TiAl3 [I4/mmm], dilute Cu solute by DFT (r2SCAN) (remark: it replaces Al; with a chemical potential of -0.34 eV for the replaced atom) → heat of solution from its element -0.23 eV
La3Ni13B2 [P6/mmm], dilute Cu solute by DFT (r2SCAN) (remark: it replaces Ni; with a chemical potential of -0.13 eV for the replaced atom) → heat of solution from its element -0.17 eV